DD-PBE0 on HSE06 geometries predicts that Ag on Hf's site in HfZrO4 (space group Pc) (polar orthorhombic phase, Hf and Zr in alternate (001) planes, charge +1, spin 1, about C1 symmetry) (remark: a lower, rearranged state exists) has a net spin on all the Ag atoms of 0.07 electrons, a net spin on all the Hf atoms of -0.01 electrons, a net spin on all the O atoms of 1.98 electrons and a net spin on all the Zr atoms of -0.04 electrons. PBEsol on HSE06 geometries gives Ag at an interstitial site in alpha-Al2O3 (space group R-3c) (q = +2, S = 1/2, approximately C_i symmetry) a net spin on all the Ag atoms of 0.41 electrons, a net spin on all the Al atoms of 0.00 electrons and a net spin on all the O atoms of 0.59 electrons. HSE06 hybrid DFT predicts that Ag on Ga's site in beta-Ga2O3 (space group C2/m) (charge 0, spin 1, on the Ga site with 6 O at a mean 2.00 Å, about Cs symmetry) has a net spin on all the Ag atoms of 0.85 electrons, a net spin on all the Ga atoms of 0.00 electrons and a net spin on all the O atoms of 1.15 electrons.